First-principles data

N12 predicts that AgPbSeF (space group P4/nmm) ((001) biaxial strain, ε = -1.5%) (remark: without LO-TO splitting) has a highest zone-center phonon frequency of 246 cm⁻¹.

MACE-MPA-0 (machine-learned potential) gives Si4S7O (space group P1) (remark: without LO-TO splitting) a highest zone-center phonon frequency of 899 cm⁻¹.

PET-OMat-S+D3(BJ) (machine-learned potential) gives ordered Ga0.6In0.4As0.8Sb0.2 (space group R3m) (remark: without LO-TO splitting) a highest zone-center phonon frequency of 255 cm⁻¹.

rVV10 gives SnTaS3Se (space group P3m1) (remark: without LO-TO splitting) a highest zone-center phonon frequency of 333 cm⁻¹.

DFT-PBEsol gives hcp Pb (space group P63/mmc) (started as hcp) (remark: without LO-TO splitting) a highest zone-center phonon frequency of 73 cm⁻¹.

HISS gives Nb (space group Fddd) (remark: without LO-TO splitting) a highest zone-center phonon frequency of 225 cm⁻¹.

PET-OMat-S (machine-learned potential) gives ScAlNAs (space group R3m) (in the GaAlNAs lattice) (remark: without LO-TO splitting) a highest zone-center phonon frequency of 694 cm⁻¹.

hybrid DFT (HSE06) predicts that Pt3Zn2Sb (space group P-3m1) (remark: doubtful: it relaxed to a cell whose proportions differ from the given one's by over 8%; without LO-TO splitting) has a highest zone-center phonon frequency of 179 cm⁻¹.